Calculated properties

* amorphous TiO2 surface bearing 4.1 OH groups per nm², inhibitor layer of pyridine (bound by pyridine + H* → C5H6N*), 1.46 nm² cell: optB88-vdW//r2SCAN+rVV10 (remark: r2SCAN+rVV10 missed its lab check on layers' densities and losses; one more molecule would fit; one patch of a glass that a learned potential made) maximum coverage before sites run out or added molecules gain over 0.5 eV less than the first 1.4 molecules per nm²
* amorphous Al2O3 surface bearing 7.2 OH groups per nm², inhibitor layer of pentanenitrile (bound by BuCN + H* → C5H10N*), 1.11 nm² cell: optB88-vdW//r2SCAN+rVV10 (remark: r2SCAN+rVV10 missed its lab check on layers' densities and losses; one patch of a glass that a learned potential made; sensitive to the site; the slab has a lower form; this layer may not form) maximum coverage before sites run out or added molecules gain over 0.5 eV less than the first 4.5 molecules per nm²
* clean (111) facet of Cu, inhibitor layer of 1-hexyne (bound by BuCCH → C6H9* + ½ H2), 1.48 nm² cell: r2SCAN+rVV10 (remark: this method missed its lab check on layers' densities and losses) maximum coverage before sites run out or added molecules gain over 0.8 eV less than the first 6.1 molecules per nm²
* amorphous SiO2 with 4.1 OH per nm², inhibitor layer of trimethoxy(propyl)silane (bound by Si(nPr)(OMe)3 + H* → SiC5H13O2* + CH4O), 1.45 nm² cell: r2SCAN+rVV10 (remark: this method missed its lab check on layers' densities and losses; one patch of a glass that a learned potential made; the slab has a lower form; this layer may not form) maximum coverage before sites run out or added molecules gain over 0.6 eV less than the first 2.8 molecules per nm²
* clean (110) facet of W, inhibitor layer of butanal (bound by butanal → C4H7O* + ½ H2), 1.48 nm² cell: RPBE//r2SCAN+rVV10 (remark: r2SCAN+rVV10 missed its lab check on layers' densities and losses) maximum coverage before sites run out or added molecules gain over 2.0 eV less than the first 4.0 molecules per nm²
* bare Ru(0001), inhibitor layer of butylsilane (bound by SiH3(nBu) → SiC4H10* + H2), 1.57 nm² cell: RPBE//r2SCAN+rVV10 (remark: r2SCAN+rVV10 missed its lab check on layers' densities and losses; some protons have moved) maximum coverage before sites run out or added molecules gain over 2.0 eV less than the first 5.1 molecules per nm²
* OH-covered Cu2O(100) (5.6 bridging OH per nm²), a model for native Cu oxide, inhibitor layer of (dimethylamino)trimethylsilane (bound by SiMe3(NMe2) + H* → SiC3H9* + C2H7N), 1.43 nm² cell: rev-vdW-DF2//r2SCAN+rVV10 (remark: r2SCAN+rVV10 missed its lab check on layers' densities and losses) maximum coverage before sites run out or added molecules gain over 0.5 eV less than the first 2.8 molecules per nm²
* a-Si3N4 surface bearing 4.3 NH2 groups and 4.3 NH groups per nm², inhibitor layer of imidazole (bound by imidazole → C3H3N2* + H*, opening a bond of the surface), 1.16 nm² cell: rev-vdW-DF2//r2SCAN+rVV10 (remark: r2SCAN+rVV10 missed its lab check on layers' densities and losses; one more molecule would fit; one patch of a glass that a learned potential made; sensitive to the site; the slab has a lower form; this layer may not form) maximum coverage before sites run out or added molecules gain over 0.7 eV less than the first 1.7 molecules per nm²
* amorphous InGaZnO4 with 6.9 OH per nm², inhibitor layer of aniline (bound by aniline + OH* → C6H6N* + H2O), 1.16 nm² cell: rev-vdW-DF2//r2SCAN+rVV10 (remark: r2SCAN+rVV10 missed its lab check on layers' densities and losses; one patch of a glass that a learned potential made; sensitive to the site; the slab has a lower form) maximum coverage before sites run out or added molecules gain over 0.7 eV less than the first 4.3 molecules per nm²
* bare amorphous HfO2 surface, inhibitor layer of (dimethylamino)trimethylsilane (bound by SiMe3(NMe2) → SiC3H9* + C2H6N*), 1.19 nm² cell: ωB97M-V//r2SCAN+rVV10 (remark: r2SCAN+rVV10 missed its lab check on layers' densities and losses; one more molecule would fit; one patch of a glass that a learned potential made; sensitive to the site) maximum coverage before sites run out or added molecules gain over 0.8 eV less than the first 0.8 molecules per nm²
* clean (110) facet of Mo, inhibitor layer of acetylacetone (enol) (bound by Hacac → C5H7O2* + ½ H2), 1.54 nm² cell: RPBE//r2SCAN+rVV10 (remark: r2SCAN+rVV10 missed its lab check on layers' densities and losses; this form may be reached only by further steps) maximum coverage before sites run out or added molecules gain over 2.0 eV less than the first 2.6 molecules per nm²
* clean (001) surface of C54-TiSi2, inhibitor layer of 3-hexyne (bound by hexyne → C6H9* + H*), 1.57 nm² cell: rev-vdW-DF2//r2SCAN+rVV10 (remark: r2SCAN+rVV10 missed its lab check on layers' densities and losses; the slab has a lower form) maximum coverage before sites run out or added molecules gain over 1.9 eV less than the first 2.6 molecules per nm²
* (0001) surface of wurtzite CoO bearing 5.7 bridging OH groups per square nanometre, representing cobalt native oxide, inhibitor layer of butylphosphonic acid (bound by BuPO3H2 → PC4H10O3* + H*), 1.40 nm² cell: HSE06-D3(BJ)//r2SCAN+rVV10 (remark: r2SCAN+rVV10 missed its lab check on layers' densities and losses; some protons have moved) maximum coverage before sites run out or added molecules gain over 1.3 eV less than the first 2.8 molecules per nm²
* bare TiN(100) slab, inhibitor layer of ethanol (bound by EtOH → C2H5O* + ½ H2), 1.78 nm² cell: optB88-vdW//r2SCAN+rVV10 (remark: r2SCAN+rVV10 missed its lab check on layers' densities and losses) maximum coverage before sites run out or added molecules gain over 0.9 eV less than the first 6.7 molecules per nm²
* clean (111) facet of Pt, inhibitor layer of acetylacetone (enol) (bound by Hacac → C5H7O2* + ½ H2), 1.67 nm² cell: RPBE//r2SCAN+rVV10 (remark: r2SCAN+rVV10 missed its lab check on layers' densities and losses; the first product reacted further) maximum coverage before sites run out or added molecules gain over 0.9 eV less than the first 2.4 molecules per nm²
* amorphous MoO3 with 4.1 OH per nm² (a model of molybdenum's native oxide), inhibitor layer of pyridine (bound by pyridine → C5H4N* + H*), 1.46 nm² cell: r2SCAN+rVV10 (remark: this method missed its lab check on layers' densities and losses; its electronic state is in doubt; not fully relaxed; one more molecule would fit; one patch of a glass that a learned potential made; sensitive to the site; some protons have moved; this layer may not form) maximum coverage before sites run out or added molecules gain over 1.0 eV less than the first 2.0 molecules per nm²